Simulation summary

calcium iron bromide CaFe$_2$Br$_8$ (No. 12) by r²SCAN+U+rVV10 => field gradient Vzz (Ca) -0.89 ×10²¹ V/m², field gradient's asymmetry (Ca) 0.36, quadrupole coupling size (Ca) 0.881 MHz, highest NQR line (Ca) 0.186 MHz, field gradient Vzz (Fe) -3.97 ×10²¹ V/m², field gradient's asymmetry (Fe) 0.44
silver zinc chloride Ag$_3$ZnCl$_6$ (No. 36) by r2SCAN meta-GGA => field gradient Vzz (Zn) -3.23 ×10²¹ V/m², field gradient's asymmetry (Zn) 0.59, quadrupole coupling size (Zn) 9.52 MHz, highest NQR line (Zn) 2.70 MHz